First-principles data

According to DFT (r2SCAN), a (111)-oriented surface of Rh (rhodium) (remark: on (111)) has an activation barrier Ea for dissociative adsorption of CH4(g) calculated with the r2SCAN functional of 0.58 eV, a DFT-r2SCAN reaction barrier for CH4 dissociation from the adsorbed molecular precursor of 0.66 eV, a CH4 dissociation TS energy (r2SCAN) of 0.58 eV and a CH4 dissociated-state energy with the fragments next to each other (r2SCAN meta-GGA) of 0.01 eV.

According to DFT (r2SCAN), the (114) surface of CuGa3As2Te2 (space group P-4m2) (remark: on (114), C next to Ga, H to As) has an activation barrier Ea for dissociative adsorption of CH4(g) calculated with the r2SCAN functional of 1.665 eV, a DFT-r2SCAN reaction barrier for CH4 dissociation from the adsorbed molecular precursor of 1.75 eV, a CH4 dissociation TS energy (r2SCAN) of 1.66 eV and a CH4 dissociated-state energy with the fragments next to each other (r2SCAN meta-GGA) of 0.18 eV.

According to DFT (r2SCAN), a (001)-oriented surface of Co4MgSc5 (space group No. 123) (remark: on the Sc side of (001), next to Sc) has an activation barrier Ea for dissociative adsorption of CH4(g) calculated with the r2SCAN functional of 0.74 eV and a CH4 dissociation TS energy (r2SCAN) of 0.74 eV.

According to DFT (r2SCAN), the (001) surface of GdCuZn2 (space group Pnma) (remark: on (001), C next to Gd, H to Cu and Gd) has an activation barrier Ea for dissociative adsorption of CH4(g) calculated with the r2SCAN functional of 0.706 eV, a DFT-r2SCAN reaction barrier for CH4 dissociation from the adsorbed molecular precursor of 0.94 eV, a CH4 dissociation TS energy (r2SCAN) of 0.71 eV and a CH4 dissociated-state energy with the fragments next to each other (r2SCAN meta-GGA) of -0.09 eV.

According to DFT (r2SCAN), a (111)-oriented surface of Co7Mn (space group No. 225) (remark: on the Co side of (111), next to Co) has an activation barrier Ea for dissociative adsorption of CH4(g) calculated with the r2SCAN functional of 0.811 eV, a CH4 dissociated-state energy with the fragments next to each other (r2SCAN meta-GGA) of -0.16 eV and a CH4 dissociation TS energy (r2SCAN) of 0.81 eV.

According to DFT (r2SCAN), a (111)-oriented surface of FeMn7 (space group No. 225) (remark: on the Mn3Fe side of (111), next to Mn) has an activation barrier Ea for dissociative adsorption of CH4(g) calculated with the r2SCAN functional of 0.827 eV and a CH4 dissociation TS energy (r2SCAN) of 0.83 eV.

According to DFT (r2SCAN), a (001)-oriented surface of Nb5O9Sr2 (space group No. 123) (remark: on the Sr side of (001), C next to Sr, H to Nb and Sr) has an activation barrier Ea for dissociative adsorption of CH4(g) calculated with the r2SCAN functional of 0.90 eV and a CH4 dissociation TS energy (r2SCAN) of 0.90 eV.

According to DFT (r2SCAN), a (100)-oriented surface of Al2BDyFe2 (space group No. 123) (remark: on the DyFeB side of (100), C next to Dy, H to Dy and Fe) has an activation barrier Ea for dissociative adsorption of CH4(g) calculated with the r2SCAN functional of 0.523 eV, a DFT-r2SCAN reaction barrier for CH4 dissociation from the adsorbed molecular precursor of 0.79 eV and a CH4 dissociation TS energy (r2SCAN) of 0.52 eV.

According to DFT (r2SCAN), the (111) surface of Zr4Zn2O (space group Fd-3m) (remark: on the Zr side of (111), next to Zr) has an activation barrier Ea for dissociative adsorption of CH4(g) calculated with the r2SCAN functional of 0.228 eV, a DFT-r2SCAN reaction barrier for CH4 dissociation from the adsorbed molecular precursor of 0.36 eV, a CH4 dissociation TS energy (r2SCAN) of 0.23 eV and a CH4 dissociated-state energy with the fragments next to each other (r2SCAN meta-GGA) of -1.75 eV.

At the DFT (r2SCAN) level, a (11-21)-oriented surface of HgPrTl (space group No. 189) (remark: on the PrTl side of (11−21), next to Pr) shows an activation barrier Ea for dissociative adsorption of CH4(g) calculated with the r2SCAN functional of 1.017 eV, a DFT-r2SCAN reaction barrier for CH4 dissociation from the adsorbed molecular precursor of 1.24 eV, a CH4 dissociation TS energy (r2SCAN) of 1.02 eV and a CH4 dissociated-state energy with the fragments next to each other (r2SCAN meta-GGA) of 0.17 eV.